Calculated properties

According to GGA-PBEsol, an O_{N} center in Al₂NP (P3m1) (on 1 of 9 sublattice sites) has a length of lattice vector a of 3.497 Å, a c-axis lattice parameter of 5.707 Å, a mean dopant–neighbour distance over the 4 closest atoms of 2.175 Å and a ΔV_atom/V_atom of 1.750 %. At the GGA-PBE level, NbNiAl₂(100) (I-4m2) (7.6 Å thick) shows a density of electronic states g(E) within roughly 0.2 eV on either side of the Fermi level of 0.901 states/eV per atom.